Computed values

With vdW-DF3-opt2, we obtain for a (001)-oriented Hf2TiNi2 surface (Immm, #71) (8.4 Å film) a work function of 3.6 eV.
Calculations on a (010)-oriented TiCoNi4Al4 surface (Cm, #8) (6.1 Å film) with vdW-DF2 yield a work function of 4.5 eV.
With PBEsol, we obtain for a (100)-oriented Y2Pt2Sn surface (P4/mbm, #127) (3.8 Å film) a work function of 3.3 eV.
With PBEsol, we obtain for the (11-20) surface of MnFe (R-3m) (6.1 Å film) (remark: doubtful) a work function of 4.1 eV.
Calculations on a (111)-oriented L12 Co3Pd surface (6.2 Å film) with PBEsol yield a work function of 5.2 eV.
Calculations on a slab cut parallel to the (001) plane of Hf2CoNi6 (about 12 Å thick (on the ordered crystal's own axes)) with WC yield a work function of 4.7 eV.
With r2SCAN+SOC, we obtain for a (110)-oriented CaMgAgGa surface (F-43m, #216) (7.3 Å film) a work function of 3.5 eV.
With HSE06, we obtain for a slab cut parallel to the (100) plane of TaW4Mo4 (about 10 Å thick (on the ordered crystal's own axes), with Nb for the outermost Mo) a work function of 4.0 eV.
Calculations on a (010)-oriented Co6Ga5Al surface (Cmmm, #65) (18.1 Å film) with HSE06 yield a work function of 4.8 eV.
With PBEsol, we obtain for a (11-20)-oriented Pt2NiCu5 surface (R3m, #160) (3.9 Å film) a work function of 4.8 eV.
Calculations on a (100)-oriented BaZn2Sb2 surface (P4/nmm, #129) (7.6 Å film) with r2SCAN+SOC yield a work function of 3.7 eV.
With HISS, we obtain for a (11-20)-oriented PtNi2Cu3 surface (P-6m2, #187) (3.9 Å film) a work function of 4.5 eV.
Calculations on the (101) surface of Pt4Pd5Ge4 (I4/m) (11.1 Å film) with r2SCAN yield a work function of 5.0 eV.
With LDA, we obtain for a 2D sheet of VSn2Se6 (R-3, #148) (1 layer) (remark: not the ground state; doubtful) a work function of 6.0 eV.
With HSE06, we obtain for a (10-10)-oriented CoAg2Cu3 surface (P-3m1, #164) (9.2 Å film) a work function of 4.1 eV.
Calculations on a (11-20)-oriented CaLaNi4Ge2 surface (P-6m2, #187) (8.1 Å film) with HSE06 yield a work function of 3.6 eV.
Calculations on a (110)-oriented VPd surface (P4/mmm, #123) (7.5 Å film) with PBEsol+SOC yield a work function of 4.4 eV.
With r2SCAN, we obtain for a (010) film of ScHf5C6 (about 10 Å thick ({110} on the underlying cubic axes), with Zr for the outermost Hf) a work function of 3.4 eV.
Calculations on a (10-10)-oriented Ca2RhZn3 surface (P6_3/mmc, #194) (13.8 Å film) with HSE06 yield a work function of 2.6 eV.
Calculations on a (11-20)-oriented Sn2AsTe surface (R3m, #160) (6.1 Å film) with PBEsol yield a work function of 4.6 eV.
With r2SCAN, we obtain for a (11-20)-oriented Sr2NiCu surface (R3m, #160) (6.2 Å film) a work function of 2.9 eV.
With PBEsol, we obtain for a (100)-oriented V8N surface (P4_2/mnm, #136) (17.2 Å film) a work function of 4.8 eV.
With HSE06, we obtain for a (001)-oriented CaCo4Sn6 surface (I-42m, #121) (9.3 Å film) a work function of 4.5 eV.
Calculations on a (110)-oriented Ta5Pt surface (C2/m, #12) (9.5 Å film) with r2SCAN yield a work function of 3.7 eV.
With vdW-DF2, we obtain for a (10-11)-oriented ZrTi6Sb6 surface (P6/mmm, #191) (8.6 Å film) a work function of 4.4 eV.
Calculations on a (100)-oriented Ag8In surface (I4/mmm, #139) (8.7 Å film) with r2SCAN yield a work function of 4.2 eV.
Calculations on a (001)-oriented Ag4SnSe5 surface (I4/m, #87) (10.9 Å film) with PBEsol yield a work function of 4.8 eV.
With PBEsol, we obtain for a (110)-oriented Sc2RuCo surface (Fm-3m, #225) (11.0 Å film) a work function of 4.0 eV.
Calculations on a (10-10)-oriented Ni5Si surface (P-62m, #189) (7.3 Å film) with r2SCAN yield a work function of 4.6 eV.
With r2SCAN, we obtain for a (11-20)-oriented MgLaNi2Si2 surface (P-3m1, #164) (6.1 Å film) a work function of 3.9 eV.
With GAM, we obtain for a slab cut parallel to the (100) plane of Y2Au2Pb (about 8 Å thick) a work function of 3.5 eV.
With LDA, we obtain for a (001)-oriented Al4Si surface (I4/m, #87) (14.1 Å film) a work function of 4.4 eV.